Calculated properties

* HfIr3 on β-Ga2O3(100): r2SCAN with HSE06 band edges (remark: this method failed its lab check) ΦBn 1.03 eV, ΦBp 3.15 eV
* interface between TaPd3 and β-Ga2O3(010): r2SCAN with HSE06 band edges (remark: this method failed its lab check) ΦBn 0.40 eV, ΦBp 3.78 eV
* interface between TiZn3 and InGaP2(001): r2SCAN with HSE06 band edges (remark: this method failed its lab check) ΦBn 0.70 eV, ΦBp 1.03 eV
* interface between TiSb and 3C-SiC(001): r2SCAN with HSE06 band edges (remark: this method failed its lab check) ΦBn 0.40 eV, ΦBp 1.83 eV
* Im-3m Cr(110) on C2/m As2Te3(001): r2SCAN+rVV10 with HSE06 band edges (remark: this method failed a lab check: a barrier's change between two metals on one substrate) ΦBn -0.11 eV, ΦBp 0.77 eV
* hexagonal AuSn(10-11)/trigonal PtS2(0001) interface: r2SCAN+rVV10 with HSE06 band edges (remark: this method failed a lab check: a barrier's change between two metals on one substrate) ΦBn 0.42 eV, ΦBp 0.78 eV
* Sn(100) on GaN(10−10) (wurtzite structure): r2SCAN+rVV10 with HSE06 band edges ΦBn 0.96 eV
* Au(110) contact to ML InSe: r2SCAN+rVV10 with HSE06 band edges (remark: this method failed a lab check: a barrier's change between two contacts, against spectra) ΦBn 0.304 eV, ΦBp 2.108 eV
* a-Ta0.8Hf0.2O2.06N0.23/4H-SiC gate stack: r2SCAN with hybrid band edges (remark: a learned potential made the glass; this method failed a lab check: barrier for electrons) conduction band offset (barrier for electrons) 0.329 eV
* zircon-structured ScPO4(100) covered by W(110): r2SCAN+rVV10 with HSE06 band edges ΦBn 2.07 eV
* interface between Ti2Pd and Ge(111): r2SCAN with HSE06 band edges (remark: this method failed its lab check) ΦBn 0.52 eV, ΦBp 0.13 eV
* interface between ZrAl3 and c-BN(001): r2SCAN with HSE06 band edges (remark: this method failed its lab check) ΦBn 2.88 eV, ΦBp 2.90 eV
* interface between Pt and InGaP2(110): r2SCAN with HSE06 band edges (remark: this method failed a lab check: a barrier's change between two contacts on one III–V crystal; this method failed a lab check: a barrier's change between two nitrides or other such compounds on Si or Ge) ΦBn 0.99 eV, ΦBp 0.74 eV
* interface between TiNi2Ga and AlGaAs2(110): r2SCAN with HSE06 band edges (remark: this method failed its lab check) ΦBn 0.74 eV, ΦBp 1.00 eV
* interface between TiFe2Ga and CdSe(000-1): r2SCAN with HSE06 band edges (remark: this method failed its lab check) ΦBn 0.00 eV, ΦBp 1.41 eV
* interface between Ca and AlGaAs2(110): r2SCAN with HSE06 band edges (remark: this method failed a lab check: a barrier's change between two contacts on one III–V crystal; this method failed a lab check: a barrier's change between two nitrides or other such compounds on Si or Ge) ΦBn 0.45 eV, ΦBp 1.28 eV
* amorphous Zr0.8Al0.2O1.9 on 4H-SiC: r2SCAN with hybrid band edges (remark: a learned potential made the glass; this method failed a lab check: barrier for electrons) conduction band offset (barrier for electrons) 0.534 eV
* interface between VIr and InP(110): r2SCAN with HSE06 band edges (remark: this method failed its lab check) ΦBn 0.41 eV, ΦBp 0.92 eV
* interface between Tm and 3C-SiC(110): r2SCAN with HSE06 band edges (remark: this method failed its lab check; 4f levels left out) ΦBn 0.59 eV, ΦBp 1.63 eV
* tetragonal TiAl3(101)/orthorhombic CaSO4(001) interface: r2SCAN+rVV10 with HSE06 band edges (remark: this method failed a lab check: a barrier's change between two metals on one substrate) ΦBn 2.53 eV, ΦBp 5.69 eV
* Ti(0001)/4H-SiC(0001) contact with N substituted for C at the interface, sheet concentration of 3.05×10¹⁴ atoms/cm²: HSE06 (remark: the cell has a built-in field; an idealized interface; the same calculation in r2SCAN failed its lab check on Si and Ge) Schottky barrier height for electrons 0.60 eV, φB,p 2.54 eV
* Pbcn W2C(010) on F-43m GaN(110): r2SCAN+rVV10 with HSE06 band edges (remark: this method failed a lab check: a barrier's change between two metals on one substrate) ΦBn 0.66 eV, ΦBp 2.35 eV
* interface between Ir and α-Ga2O3(11-20): r2SCAN with HSE06 band edges (remark: this method failed its lab check) ΦBn 1.46 eV, ΦBp 3.17 eV [lab value: Ir on Ga2O3 (β): Schottky barrier for electrons 1.29 eV (n-type, e-beam evaporated contact, ideality factor 1.45, I-V)]
* interface between Pt2Sn3 and GaN(0001): r2SCAN with HSE06 band edges (remark: this method failed its lab check) ΦBn 1.02 eV, ΦBp 2.13 eV